* W5Ge2B (space group I4/mcm, no. 140): r²SCAN density 15.89 g/cc, cohesive energy Ec 6.60 eV per atom, DOS at EF 0.47 per eV per atom
* AgNbO3 (space group P-62m, no. 189): r²SCAN density 5.80 g/cc, decomposition energy (negative if stable) 28 meV per atom, cohesive energy Ec 5.63 eV per atom; vs experiment: AgNbO3 (phase not stated): density 6.8 g/cm³ (theoretical (X-ray) density)
* Cu2O(SO4) (space group C2/m): r2SCAN+D4 density 4.23 g/cc, decomposition energy (negative if stable) 20 meV per atom; vs experiment: density 4.17 g/cm³ (dolerophanite, specific gravity)
* Ho2S3 (space group C2/m, no. 12): r2SCAN+rVV10 density 5.68 g/cc; vs experiment: Ho2S3 (monoclinic, P21/m): density 5.92 g/cm³
* Cs2CrTe2 (space group P42/mcm, no. 132): r²SCAN density 4.31 g/cc, decomposition energy (negative if stable) 36 meV per atom, cohesive energy Ec 2.77 eV per atom, DOS at EF 0.56 per eV per atom
* LaNi4B (space group P6/mmm, no. 191): r²SCAN density 8.26 g/cc, decomposition energy (negative if stable) -4 meV per atom, cohesive energy Ec 5.17 eV per atom, DOS at EF 0.40 per eV per atom
* LaPtGe3 (space group I4mm, no. 107): r²SCAN density 9.02 g/cc, decomposition energy (negative if stable) 11 meV per atom, cohesive energy Ec 5.05 eV per atom, DOS at EF 0.25 per eV per atom
* MnPdF6 (space group R-3, no. 148): PBE density 4.26 g/cc, decomposition energy (negative if stable) -35 meV per atom, cohesive energy Ec 3.71 eV per atom
* NaCr4VS8 (space group Cm, no. 8): r²SCAN density 3.53 g/cc, cohesive energy Ec 4.22 eV per atom
* Ta2MoRh (space group Fm-3m, no. 225): r²SCAN density 14.37 g/cc, cohesive energy Ec 7.08 eV per atom, DOS at EF 0.81 per eV per atom
* SrAl2Te4 (space group I422, no. 97): r2SCAN+rVV10 density 4.68 g/cc, decomposition energy (negative if stable) 14 meV per atom, cohesive energy Ec 3.76 eV per atom
* perovskite NaMgH3: r²SCAN density 1.52 g/cc, decomposition energy (negative if stable) -23 meV per atom, cohesive energy Ec 2.26 eV per atom
* MoSBr (space group F-43m, no. 216): r²SCAN density 5.48 g/cc, decomposition energy (negative if stable) -24 meV per atom, cohesive energy Ec 4.23 eV per atom
* Sm3TlC (space group Pm-3m): r²SCAN density 8.64 g/cc, decomposition energy (negative if stable) -76 meV per atom, DOS at EF 0.19 per eV per atom
* ordered LiGe0.5Si0.5 (space group I-4, no. 82): r²SCAN density 2.92 g/cc, decomposition energy (negative if stable) 38 meV per atom, cohesive energy Ec 3.17 eV per atom, DOS at EF 0.03 per eV per atom
* HfSeBr2 (space group C2/m): rev-vdW-DF2 density 5.99 g/cc, decomposition energy (negative if stable) 16 meV per atom